Crystal; Symmetry; System; Method; Remark; Result
Sr5CaAl2O8F2; Fmm2; S on F's site, in the growth that favours it most; r²SCAN with HSE06 band edges; -; formation energy with Fermi level at valence band top (charge +2) 1.54 eV
BaCu2S2; I4/mmm; hole-type charge carriers; HSE06 with spin–orbit coupling; -; "Seebeck coefficient at 300 K (doping 1e+18 per cm³) 637 μV/K; Seebeck coefficient at 300 K (doping 1e+19 per cm³) 440 μV/K; Seebeck coefficient at 300 K (doping 1e+20 per cm³) 259 μV/K; Seebeck coefficient at 300 K (doping 1e+21 per cm³) 117 μV/K"
YNi4Ag; F-43m; -; r²SCAN; -; "spin wave stiffness 484 meV Å²; exchange stiffness 3.3 pJ/m"
rhombohedral Sb2Te3; R-3m; electron transport; r²SCAN with spin–orbit coupling; The undoped crystal's own electrons and holes change the coefficient by 10 μV/K or more up to 10¹⁸ per cm³ at 300 K, up to 10¹⁹ at 600 K and up to 10²⁰ at 900 K, and the second set's often at heavier doping and lower temperature too. Those values, of which some even have their sign reversed, hang on the gap, and on giving electrons and holes the same relaxation time. r2SCAN usually makes a gap too narrow. HSE06 gives these bands a gap of 0.04 eV; Seebeck coefficient at 900 K (doping 1e+19 per cm³) -8 μV/K
AgHg2NpO6; P-1; -; r²SCAN+rVV10; -; "field gradient Vzz (Hg) -55.7 ×10²¹ V/m²; field gradient's asymmetry (Hg) 0.16; quadrupole coupling size (Hg) 521 MHz; highest NQR line (Hg) 262 MHz"
BaLa2PtO5; P4/mbm; La on Ba's site, in the growth that favours it most; r²SCAN with HSE06 band edges; -; "formation energy with Fermi level at valence band top (charge +1) 0.03 eV; formation energy with Fermi level at valence band top (charge 0) 2.92 eV; formation energy with Fermi level at valence band top (charge -1) 5.95 eV"
amorphous bismuth niobium oxide (Nb/(Bi+Nb) = 0.3); -; -; r²SCAN+rVV10; a learned potential made the glass; "density 7.436 g/cm³; Young's modulus 51.449 GPa; mean coordination of the cations 5.522; mean bond length 2.212 Å; formation energy -1.915 eV/atom"
BiPO4 (10-10)/SrTe (100); -; -; r²SCAN+rVV10 with HSE06 band edges; -; "valence offset (film less substrate) -2.71 eV; conduction offset (film less substrate) 0.01 eV"
R-Nb2O5; C2/m; Hf incorporated on the Nb sublattice (Hf_Nb), in the growth that favours it most; r²SCAN with HSE06 band edges; -; "formation energy with Fermi level at valence band top (charge +3) -0.81 eV; formation energy with Fermi level at valence band top (charge +2) -1.16 eV; formation energy with Fermi level at valence band top (charge 0) 2.12 eV; formation energy with Fermi level at valence band top (charge -1) 3.17 eV"
Bi3ScO6; R-3; Pb incorporated on the Bi sublattice (Pb_Bi), in the growth that favours it most; r²SCAN with HSE06 band edges; -; formation energy with Fermi level in mid gap -0.06 eV
FrAuThTe3; Cmcm; -; r²SCAN+rVV10; -; "field gradient Vzz (Au) -3.60 ×10²¹ V/m²; field gradient's asymmetry (Au) 0.01; quadrupole coupling size (Au) 47.6 MHz; highest NQR line (Au) 23.8 MHz"
BaMgAsF; P4/nmm; Cr on Mg's site, in the growth that favours it most; r²SCAN with HSE06 band edges; -; formation energy with Fermi level at valence band top (charge +3) -0.09 eV
Y5Ir2Sn; I4/mcm; 193Ir Mössbauer spectrum; r²SCAN; -; "isomer shift against Ir metal (Ir) 2.37 mm/s; quadrupole splitting (Ir) -2.11 mm/s; field gradient Vzz (Ir) -13.4 ×10²¹ V/m²; field gradient's asymmetry (Ir) 0.37"
PtGeS3; C2/m; -; HSE06 with spin–orbit coupling; -; "undoped conductivity over relaxation time (best conducting, 900 K) 2.3e-05 ×10¹⁸ per Ω m s; undoped conductivity over relaxation time (second, 900 K) 1.6e-05 ×10¹⁸ per Ω m s; undoped conductivity over relaxation time (third, 900 K) 1.6e-05 ×10¹⁸ per Ω m s"
K3LuIr2O9; P63/mmc; -; r²SCAN; -; "quadrupole coupling size (Ir) 86.3 MHz; highest NQR line (Ir) 43.2 MHz"
SrNiIrZn; R3m; -; r²SCAN; -; "field gradient Vzz (Ir) 7.89 ×10²¹ V/m²; field gradient's asymmetry (Ir) 0.00; quadrupole coupling size (Ir) 156 MHz; highest NQR line (Ir) 77.8 MHz"